Simulation summary

* MnPt7Ge2 (I4/mmm): HSE06 net magnetic moment μ 0.47 Bohr magnetons per atom
* Ta3Zn2N (P4_132): PBEsol (remark: without LO-TO splitting) highest Γ-point phonon frequency 654 1/cm